First-principles data

Pd2RhV2 in #139, (110)-oriented surface, 5.7-Å-thick slab / HSE06 (remark: doubtful: it includes the strain energy of another functional's geometry) / surface energy 2.28 J/m²
CuSr in #166, (11-20)-oriented surface, 6.4-Å-thick slab / r²SCAN+SOC (remark: doubtful: it includes the strain energy of another functional's geometry) / surface energy 0.67 J/m²